crystal & space group & method & electron mass (along c) [m_e] & electron mass (along b) [m_e] & electron mass (along a) [m_e] \\
\hline
NiSeO4 & Pmn21 & r2SCAN+U & 0.46 & 0.46 & 0.63 \\